compound & symmetry & theory & formation energy [eV/atom] \\
\hline
tetragonal Rh$_{5}$TlAl$_{4}$ & #123 & PBEsol & -0.86 \\
trigonal ordered MoS$_{0.5}$Se$_{0.5}$Te & #156 & r²SCAN+D3(BJ) & -0.55 \\